* CoTi2Si2 (P4/mbm), (100) surface, slab thickness = 5.9 Å: DFT-HSE06 theoretical bandgap 0.00 eV